crystal	theory	remark	reaction barrier referenced to the separately adsorbed reactants [eV]
the reaction TiCl4* + SiH3* → TiCl3* + SiH3Cl* on Si/Ti-terminated C54-TiSi2(131) (axes a < b < c)	r2SCAN+rVV10//rev-vdW-DF2	the same calculation in rev-vdW-DF2 missed its lab check; the saddle has no imaginary mode on a rigid slab; the barrier may be too low, as DFT didn't follow the whole path	1.44